Simulation summary

DD-r2SCAN gives a vacancy–Si defect pair (Va_B–Si_B) in c-boron nitride (lowest-energy structure taken separately for each charge) (remark: not checked against measurements) a lowest principal elastic dipole moment at charge -2 and EF = Ev (positive sign: defect expands the lattice) of 17.5 eV, an intermediate principal value of the force dipole tensor (elastic dipole, positive for dilation of the crystal) in the -2 charge state, EF at the valence band top of 24.5 eV and a largest principal value of the elastic dipole tensor in charge state -2 with the Fermi level at the VBM (positive for lattice expansion) of 27.8 eV.
r2SCAN meta-GGA gives Pt at the fcc Rh Σ5 (310)[001] symmetric tilt GB (1 solute atom per 0.91 nm²) (remark: this method missed its lab check) a segregation energy at the most stable site, relative to a substitutional site in bulk Rh (negative = favorable segregation) of -0.19 eV.
RPBE//rev-vdW-DF2 gives the dissociation of adsorbed HCHO into adsorbed CH2 and O on the Al/Ru-terminated RuAl(110) surface (remark: not checked against measurements) an energy change of the surface reaction, each species adsorbed on its own of -0.67 eV.
r2SCAN meta-GGA gives strontium fluoride (space group Fm-3m, No. 225) (CaF2-type, under pure shear stress on (001) along [100]) (remark: past the first instability in r2SCAN) a d_min(F–F) at peak stress (neighbor pairs of the unstrained lattice) of 2.69 Å, a maximum F-F distance at maximum stress among pairs that are neighbors at zero strain of 3.35 Å, a shortest Sr–F bond length at peak stress among bonds present in the unstrained crystal of 2.38 Å and a maximum Sr–F bond length at peak stress (bonds as defined in the unstrained crystal) of 2.85 Å.
PBEsol on r2SCAN geometries gives ruthenium interstitial in amorphous MgAl2O4 (EF = (E_VBM + E_CBM)/2) (remark: not checked against measurements; a learned potential made the glass) a preferred charge state of 2 e.
r2SCAN ΔSCF on r2SCAN+rVV10 geometries predicts that an O atom (bonded to C and Si, and to Ru of the surface; one of 2 alike) of intact adsorbed (3-aminopropyl)triethoxysilane on pristine Ru(0001) (at a coverage of 0.63/nm²) (remark: not checked against measurements) has a core-level O 1s binding-energy shift (relative to O bonded to C and Si in gaseous APTES, after adding the adsorbate-free surface's work function) of 0.62 eV, an initial-state part of the O 1s shift (relative to O bonded to C and Si in gaseous APTES, after adding the adsorbate-free surface's work function) of 2.94 eV and a final-state (screening) part of the O 1s shift (relative to O bonded to C and Si in gaseous APTES, after adding the adsorbate-free surface's work function) of -2.32 eV.
HSE06 ΔSCF gives an added P atom (bonded to 1 O at 1.61 Å and 2 Ge at 2.39 to 2.40 Å; 0.6 Å into the Ge from the interface) at a Ge dangling bond (backed by two Ge and one O) with P in place of the Ge (charge 0; 0.6 Å into the Ge from the interface) in a stack of SiO2 on Ge(001) (remark: atoms' shifts narrowly missed their lab check; one small model of the interface) a P 2p3/2 peak position in binding energy (zero at the Ge VBM, one-point experimental calibration) of 130.04 eV.
transition-state theory on HSE06-D3(BJ)//r2SCAN+rVV10 with a CCSD(T) cluster correction predicts that the reaction O-Ge(OEt)3* + NH3 → O-Ge(NH2)(OEt)2* + EtOH (co-reactant's ligand exchange; following O-H* + Ge(OEt)4 → O-Ge(OEt)3* + EtOH; the grafted Ge is bonded to one O of the surface) on OH-terminated α-cristobalite SiO2(101) with 4.9 OH nm⁻² as single silanols (calculated in a cell of 1.63 square nanometers) (remark: r2SCAN+rVV10 missed its lab check on barriers; a higher saddle may lie on the way; the products lie above the transition state) has a log10 of the rate constant (s⁻¹) for reaction from the adsorbed state at 300 °C of 2.5 and a log10 of the rate constant (s⁻¹) for reaction from the adsorbed state at 400 °C of 3.8.
r2SCAN meta-GGA predicts that interstitial H next to interstitial H in zinc-blende ZnS (space group F-43m) (charge 0, D2d symmetry, atom: the other of the defect's two H, with 1 H as neighbours) has an on-site force constant along the stiffest axis (all other atoms fixed) of 34.4 eV/Å², an intermediate principal value of the onsite force-constant tensor Φii (all other atoms clamped) of 1.80 eV/Å², an on-site IFC (softest axis, other atoms fixed) of 0.52 eV/Å² and an EZP(H) − EZP(D) in the harmonic approximation of 60 meV.
ωB97X-D3(BJ) gives the product complex of the gas-phase ligand exchange Rh(acac)(cod) + SiCl4 → Rh(cod)Cl + SiCl3OC(CH3)(CHC(CH3)(O)) (singlet; acac: acetylacetonate, cod: 1,5-cyclooctadiene) a d(Si–O) for the bond formed by the reaction of 1.77 Å and a Si-O MBO (bond formed on reaction) of 1.68.
RPBE//rev-vdW-DF2 gives bond cleavage in Mo(NH2)(PF3)* yielding Mo(NH)(PF3)* and H* on the Mo/N-terminated (001) facet of β-phase Mo2N (remark: this method puts whole depositions too far uphill) an energy change of the surface reaction, each species adsorbed on its own of 0.37 eV.
B2GP-PLYP-D3(BJ)//ωB97X-D3(BJ) gives the gas-phase dissociative electron attachment e⁻ + TiCl3(dmp) → TiCl3⁻ + dmp (dmp: 3-dimethylaminopropyl) (remark: not checked against measurements) an Eth (thermochemical, 0 K) of 1.01 eV.